Simulation summary

L12 ScAl3, +2.4% (111) biaxial strain by PBE => volume 17.9 Å³ per atom